At the optB88-vdW//r²SCAN+rVV10 level, tricarbonyl(trimethylenemethane)ruthenium adsorbed on a full inhibitor layer of butanethiol (bound by BuSH → C4H9S* + ½ H2; 5.9 per nm²) on Cu(100) (clean surface) (1.01 nm² supercell) (remark: not checked against measurements) shows an energy of molecular adsorption, with negative values meaning bound of -0.48 eV.
At the rev-vdW-DF2//r²SCAN+rVV10 level, the reaction MoCp2H2 → MoH(C5H5)2* + H* (MoCp2H2 = bis(cyclopentadienyl)dihydridomolybdenum) on OH-terminated amorphous HfO₂ (6.7 OH nm⁻²) (1.19 nm² supercell) (remark: r2SCAN+rVV10 missed its lab check on barriers; from a constrained structure, not a true saddle; one patch of a glass that a learned potential made) shows an activation energy from the adsorbed state of 2.52 eV and a transition-state level, with the zero of energy at the separated reactants of 1.42 eV.
At the transition-state theory on rev-vdW-DF2//r²SCAN+rVV10 level, the reaction [C4H9S]* + HfCl4 → Cl* + [C4H9S]HfCl3 at a full inhibitor layer of butanethiol (bound by BuSH → C4H9S* + ½ H2; 5.7 per nm²) on (2×2)-O/Ru(0001) with 1/4 ML of O at hcp sites (1.76 nm² slab cell, gas phase at 10 Pa) (remark: not checked against measurements; from a constrained structure, not a true saddle; the top may be a constrained point on the way into the layer; with estimated vibrations) shows an Arrhenius activation energy of the reaction from the adsorbed state at 250 °C of 2.68 eV, a log10(k/s⁻¹) from the adsorbed state at 250 °C of -13.7 and a log10 of the reactive sticking probability at 250 °C of -28.6.
According to optB88-vdW//r²SCAN+rVV10, MoO2Cl2 adsorbed on a full inhibitor layer of benzaldehyde (bound by benzaldehyde → benzaldehyde*; 2.2 per nm²), less one molecule per cell, on TiN (100), bare (1.78 nm² supercell) (remark: not checked against measurements) has an energy of molecular adsorption, with negative values meaning bound of -4.30 eV.
According to r²SCAN+rVV10, tetrakis(ethylmethylamido)hafnium adsorbed on α-cristobalite SiO2(101) with 4.9 Cl per nm² (1.63 nm² cell) (remark: not checked against measurements) has an energy of molecular adsorption, with negative values meaning bound of -0.70 eV.
According to transition-state theory on r²SCAN+rVV10, the reaction Ru(EtCp)* + H2 → RuH(EtCp)* + H* (with that H on an atom that held the fragment) on amorphous WO3 with 4.1 OH per nm² (a model of tungsten's native oxide), carrying the product of O-H* + Ru(EtCp)(dmpd) → O-Ru(EtCp)* + Hdmpd (1.46 nm² slab cell, gas phase at 10 Pa) (remark: not checked against measurements; one patch of a glass that a learned potential made; the adsorbed and transition states count from slightly different forms of the surface; the precursor's own reaction is doubtful; the reference surface relaxed to a lower form) has a log10 A (s⁻¹), reaction from the adsorbed state, 250 °C of 13.1 and a log10(k/s⁻¹) from the adsorbed state at 250 °C of 1.0.
According to rev-vdW-DF2//r²SCAN+rVV10, the reaction Ta(NMe2)5 → Ta(NMe2)4* + NMe2* (Ta(NMe2)5 = pentakis(dimethylamido)tantalum) at a full inhibitor layer of aniline (bound by aniline → C6H6N* + ½ H2; 2.7 per nm²), less one molecule per cell, on W(110) (clean surface) (1.48 nm² supercell) (remark: not checked against measurements) has a transition-state level, with the zero of energy at the separated reactants of 0.98 eV, an activation energy from the adsorbed state of 1.92 eV and a change in transition-state energy due to the inhibitor (inhibited − uninhibited, most favorable site on each) of 3.02 eV.
According to r²SCAN+rVV10, the reaction Hf(NMe2)4 → HfC6H18N3* + C2H6N* (Hf(NMe2)4 = tetrakis(dimethylamido)hafnium) at a full inhibitor layer of aniline (bound by aniline → C6H6N* + ½ H2; 3.9 per nm²), less one molecule per cell, on Mo(110) with a (2×1) array of threefold-coordinated O adatoms at a coverage of 0.5 ML (1.82 nm² supercell) (remark: not checked against measurements; from a constrained structure, not a true saddle; the inhibitors move aside, over an unknown barrier; the top may be a constrained point on the way into the layer) has a transition-state level, with the zero of energy at the separated reactants of 0.74 eV.
At the r²SCAN+rVV10 level, the reaction Mo(PhEt)2 → Mo(PhEt)* + PhEt (Mo(PhEt)2 = bis(ethylbenzene)molybdenum) on amorphous Al2O3 with 7.2 F per nm² (2.22 nm² cell) (remark: one patch of a glass that a learned potential made; the saddle covers only part of the step; the slab has a lower form) shows a dTS(Mo–F) of the bond formed in the reaction of 2.23 Å, a smallest of the 6 scissile molybdenum–carbon bond distances at the transition state of 2.57 Å, a longest molybdenum–carbon distance in the transition state among the 6 such bonds broken in the reaction of 4.21 Å, a lower limit on the imaginary-mode wavenumber at the TS of 33 cm⁻¹ and a ΔE_ZPE of the transition state with respect to the isolated reactants of 0.02 eV.
According to optB88-vdW//r²SCAN+rVV10, the reaction N-H* + Ni(dmap)2 → N-Ni(dmap)* + Hdmap (Ni(dmap)2 = bis(1-dimethylamino-2-propoxo)nickel) on amorphous Si3N4 with 4.3 NH2 and 4.3 NH per nm² (2.33 nm² cell) (remark: r2SCAN+rVV10 missed its lab check on barriers; a structure isn't fully relaxed; its edge-sharing tetrahedra may be unusually reactive; its electronic state is in doubt; one patch of a glass that a learned potential made; the slab has a lower form) has a transition-state level, with the zero of energy at the separated reactants of -0.21 eV.